Calculated properties

| Crystal | Symmetry | Functional | Atomic volume [A^3/atom] |
|---|---|---|---|
| Ba₃NaO₉Tc₂ | P3̄m1 | DFT-r2SCAN | 13.8 |